Calculated properties

## orthorhombic YCrO3 (space group Pnma, no. 62), -1% (001) biaxial strain
GGA-PBE results
remark: not the ground state
maximum distance from Y to its first-shell neighbors: 2.656 Å
out-of-plane strain normal to (001): 0.927 %

## monoclinic YTaO4 (space group P21, no. 4), +0.8% (001) biaxial strain
GGA-PBEsol results
maximum distance from Y to its first-shell neighbors: 2.458 Å
out-of-plane strain normal to (001): -0.740 %

## Y4AsO4Cl (space group P2/m), +0.5% uniaxial strain along [010]
r²SCAN results
maximum distance from Y to its first-shell neighbors: 2.355 Å
average lateral strain: -0.137 %

## monoclinic YLuSi2O7 (space group C2, no. 5), +1.6% [001] uniaxial strain
r²SCAN results
maximum distance from Y to its first-shell neighbors: 2.346 Å
average lateral strain: -0.538 %

## orthorhombic Y3BiO4Se2 (space group Amm2, no. 38)
r²SCAN results
maximum distance from Y to its first-shell neighbors: 2.252 Å

## La3YO6 (space group Pm), -1.5% biaxial strain in the (001) plane
r²SCAN results
maximum distance from Y to its first-shell neighbors: 2.252 Å
out-of-plane strain normal to (001): 1.913 %